monoclinic HfO2, W-Ba pair (W_Hf–Ba_Hf); HSE06; binding energy (positive if they attract) (Fermi level at mid-gap): 1.37 eV